DFT results

a Si vacancy near the interface of SiO2 on the polar faces of 4H-SiC (model 4) (3.8 Å into the 4H-SiC from interface 2, the C face, (000-1), of 4H-SiC against SiO2, at a site bonded to 4 C) was studied in HSE06 hybrid DFT (remark: one site in one model; one charge is only metastable; this method missed its lab check), where its Et − Ev (-3/-4), 4H-SiC equals 3.26 eV, its (-3/-4) level below EC of 4H-SiC equals -0.13 eV, its defect level (-3/-4) above EV of a-SiO2 equals 5.78 eV and its EC − Et (-3/-4, a-SiO2) equals 1.69 eV.